methylated amorphous SiO2 (a model of SiOCH), with 2.8 Si-CH3 and 1.4 OH per nm², RuO4 adsorbed on a full inhibitor layer of butylphosphonic acid (bound by BuPO3H2 + OH* → PC4H10O3* + H2O; 0.7 per nm²), 1.45 nm² cell, gas at 10 Pa
functional: transition-state theory on rev-vdW-DF2//r2SCAN+rVV10
remark: not checked against measurements; one patch of a glass that a learned potential made; the slab may have a lower form; with estimated vibrations
base-10 logarithm of the equilibrium fractional coverage of the intact adsorbate at 250 °C, without reactions: -9.2

amorphous Si$_3$N$_4$ with 4.3×10¹⁴ cm⁻² NH$_2$ and 4.3×10¹⁴ cm⁻² NH, MoCl5 adsorbed on a full inhibitor layer of octylphosphonic acid (bound by OctPO3H2 + NH2* → PC8H18O3* + NH3; 4.3 per nm²), less one molecule per cell,, A = 1.16 nm², P = 10 Pa
functional: transition-state theory on HSE06-D3(BJ)//r2SCAN+rVV10
remark: not checked against measurements; one patch of a glass that a learned potential made; the reference layer relaxed to a lower form; the slab has a lower form; with estimated vibrations
base-10 logarithm of the equilibrium fractional coverage of the intact adsorbate at 400 °C, without reactions: -8.6